* PbSe [Cmcm]: PBE0@PBE calculated lowest direct band-gap energy E$_{dir}$ 1.716 eV; vs measured: PbSe (rocksalt, Fm-3m): smallest direct gap 0.29 eV (300 K, direct)
* HfS$_{2}$Te, Cl$_{Te}$ in a sheet, with 25% chlorine: PW91 N(E) within ~0.4 eV of E$_{F}$ 0.161 states/eV per atom
* SbScSeTe$_{2}$ [R3m], sheet, layer count 3: PET-MAD-S 1.6+D3(BJ) (machine-learned potential) cleavage energy E$_{cl}$ 0.47 J/m²
* BaSrPt2Sb6 [Amm2], (110) surface, 5.3 Å film: DFT (PBE) surface formation energy 0.21 J/m²
* CrN$_{3}$Ti$_{2}$ [P$\bar{3}$m1], Sn$_{Cr}$, 1 in every 4 substituted: DFT (r2SCAN) (remark: doubtful: it includes the strain energy of another functional's geometry) ΔE$_{sub}$ 3.62 eV
* NiSePS2 [C2], sheet, 1 layer: PBE+D3(BJ) N(E) within ~0.2 eV of E$_{F}$ 0.353 states/eV per atom, spin polarization near the Fermi level -4.09 %, highest spin magnetic moment among all atomic sites 1.166 Bohr magnetons
* ordered Sc$_{0.5}$In$_{0.25}$Al$_{0.25}$N [P3m1], neutral V$_{Al}$, relative to the pure elements, supercell of 32 atoms: DFT (PBEsol) defect formation energy 8.17 eV
* ordered CdS$_{0.5}$Se$_{0.5}$ [Pmn2$_{1}$]: MACE-MPA-0 (machine-learned potential) average volume per atom 28.2 Å3/atom
* Ge$_{2}$NbSi$_{2}$W [Cm], (010) surface plane, thickness t = 8.2 Å: r2SCAN+rVV10 WF 4.76 eV
* Si2GeN4 [P21/m], C substituting for N (site 4 of 4), 1 in 16: DFT (r2SCAN) (remark: doubtful: it includes the strain energy of another functional's geometry) ΔE$_{sub}$ 3.21 eV
* Ga2AlN3 [P3m1], (11-20) surface, 6.4 Å film: DFT (PBE) surface formation energy 1.85 J/m²
* LiSbSe$_{2}$ [Cm], (010) surface plane, thickness t = 8.4 Å: HSE06@PBE IP 4.90 eV
* HfMoP$_{2}$ [Imm2], (010) surface plane, thickness t = 5.1 Å: DFT (PBE) average nearest-neighbour interatomic distance 2.447 Å, geometric slab thickness excluding atomic radii 3.468 Å, minimum atomic pair distance r$_{min}$ 2.397 Å
* AsGa$_{3}$Sb$_{2}$ [P3m1], Mg$_{Ga}$ (next to 3 As and 1 Sb), 1 in every 12 substituted: DFT (LDA) ΔE$_{sub}$ -0.18 eV
* TaNbW2S8, sheet: DFT (r2SCAN) (remark: doubtful: it includes the strain energy of another functional's geometry) formation energy per atom -1.06 eV atom⁻¹
* CNbW [P4/nmm], Zr$_{Nb}$, 1 in every 8 substituted: DFT (r2SCAN) ΔE$_{sub}$ -0.92 eV
* ZrO2 [Pnma], (001) surface, 14.5 Å film: DFT (r2SCAN) electron affinity (EA) 2.02 eV; vs measured: ZrO2 (phase not stated): electron affinity 2.07 eV
* Pt2GeSi, (100) film, about 7 Å thick (on the ordered crystal's own axes): DFT (PBEsol) WF 4.87 eV
* Al$_{2}$As$_{2}$GaP [P1]: DFT (r2SCAN) (remark: doubtful: it includes the strain energy of another functional's geometry) formation energy per atom -0.60 eV atom⁻¹
* Hf2N2O [C2/m], (100) surface, 11.1 Å film: DFT (PBEsol) electron affinity (EA) 3.02 eV
* ordered Si$_{0.5}$Sn$_{0.25}$Ge$_{0.25}$ [Pm]: DFT (PBEsol) average volume per atom 24.7 Å3/atom
* BiCu [P6$_{3}$/mmc], (11$\bar{2}$0) surface plane, thickness t = 4.3 Å: DFT (PBEsol) N(E) within ~0.2 eV of E$_{F}$ 0.319 states/eV per atom
* Th2S3-type Ti2O3 [Pnma]: DFT (LDA) (remark: doubtful: it includes the strain energy of another functional's geometry) formation energy per atom -3.34 eV atom⁻¹; vs measured: Ti2O3 (R-3c): formation enthalpy -1520 kJ/mol (298 K)
* wurtzite AsGa, (10$\bar{1}$0) surface plane, thickness t = 13.9 Å: HSE06@PBE calculated energy band gap 1.47 eV; vs measured: bulk AsGa (phase not stated): band gap 1.4 eV (cesiated surface)